DFT results

Task: estimate the r2SCAN result for an O atom (bonded to 1 In, 1 Ga and 1 Zn; 2.88 Å from the defect) at an O vacancy holding one H (charge -1; as H on metal; the missing O was bonded to 1 In, 1 Ga and 1 Zn; nearest metals In at 1.7 Å, Ga at 1.8 Å, Zn at 2.1 Å, Zn at 2.8 Å and Ga at 3.1 Å) in a-InGaZnO4 model prepared by cooling at 3 K/ps (remark: such values missed their lab check; a learned potential made the glass; metals trap two of the electrons, and in HSE06 such forms are almost never as stable as charge +1).
Answer: quadrupole coupling C_Q of ¹⁷O 3.38 MHz and field-gradient asymmetry η 0.65

Q: What does RPBE//rev-vdW-DF2 give for BOH_ads on tungsten (110) (remark: the same calculation in rev-vdW-DF2 missed its lab check)?
A: The formation energy (against BH3(g), H2O(g) and H2(g)) is -2.17 eV.

Q: What does harmonic transition-state theory on optB88-vdW//rev-vdW-DF2 give for the elementary step SiHCH3* + * → SiCH3* + H* on NiSi2(111) with Si termination (remark: the same calculation in rev-vdW-DF2 missed its lab check on barriers)?
A: The log10 of the forward rate constant in s⁻¹ (200 °C) is 8.9, the log10 of the forward rate constant in s⁻¹ (300 °C) is 9.6, the log10 of the forward rate constant in s⁻¹ (400 °C) is 10.1 and the log10 of the backward rate constant in s⁻¹ (300 °C, per site at unit coverages) is 9.1.

Task: estimate the ωB97M-V//ωB97X-D3(BJ) result for gaseous SiH2I2 (name: diiodosilane).
Answer: change in the cation's energy on relaxing from the neutral's geometry (the cation is rearranged) -0.48 eV

Q: What does rev-vdW-DF2 give for the reaction CCHCHCHCHC* → CCHCHCCHC* + H* on Ru(10-11) (remark: this method missed its lab check)?
A: The activation barrier from the adsorbed reactant is 0.25 eV.

Q: What does transition-state theory on rev-vdW-DF2//r2SCAN+rVV10 give for the reaction [C11H19O2]* + HfCp(NMe2)3 → NMe2* + [C11H19O2]Hf(C5H5)(NMe2)2* (HfCp(NMe2)3 = (cyclopentadienyl)tris(dimethylamido)hafnium) at a full inhibitor layer of 2,2,6,6-tetramethyl-3,5-heptanedione (enol) (bound by Hthd + OH* → C11H19O2* + H2O; 1.7 per nm²), less one molecule per cell, on amorphous HfO2 with 6.7 OH per nm² (1.19 nm² cell, gas at 10 Pa) (remark: not checked against measurements; from a constrained structure, not a true saddle; one patch of a glass that a learned potential made; with estimated vibrations)?
A: The log10 of the rate constant of the reaction from the adsorbed state in s⁻¹ (250 °C) is -14.0.

Q: What does r2SCAN give for a Ga atom (bonded to 4 O; to 5 O without the defect; 2.30 Å from the defect) at interstitial H (charge +1; as a hydroxyl; nearest metals Ga at 2.3 Å, Ga at 2.4 Å, Ga at 2.5 Å, Ga at 2.5 Å and Ga at 3.1 Å) in amorphous GaZnO_x (Ga/Zn = 5/1) (remark: such values missed their lab check; a learned potential made the glass)?
A: The quadrupole coupling C_Q of ⁷¹Ga is -20.2 MHz and the field-gradient asymmetry η is 0.77.

Task: estimate the HSE06 result for a zinc-on-gallium substitution (ZnGa) in monoclinic Ga2O3 (in its lowest form at each charge) (remark: the supercell may bias an open shell's anisotropy; not checked against measurements).
Answer: transition level above the valence band top at a hydrostatic volume change of -1.5% (+1/0) 0.652 eV, transition level above the valence band top at a hydrostatic volume change of +1.5% (+1/0) 0.731 eV, transition level above the valence band top at -2% biaxial strain in the (001) plane (+1/0) 0.505 eV, transition level above the valence band top at -1% strain under uniaxial stress along [100] (+1/0) 0.605 eV and transition level above the valence band top at +1% strain under uniaxial stress along [100] (+1/0) 0.781 eV